DFT results

Task: estimate the r²SCAN result for Ag6ZnF8 (R-3).
Answer: C15 3.4 GPa

Task: estimate the r²SCAN result for MgV2Pd8 (C2/m).
Answer: E_form -0.34 eV per atom